amorphous SiO2 with 4.1 OH per nm², band of the O-H stretch of hydrogen-bonded OH bonded to Si (the 3rd highest in wavenumber of 3 such; one mode per cell) at the reacting site after the step O-H* + SiMe3(NEt2) → O-SiMe2(NEt2)* + CH4, 1.5 nm² cell by rev-vdW-DF2 (remark: one small patch, and a learned potential made the glass; the product may have lower forms) -> average bond length for the stretching mode 1.029 Å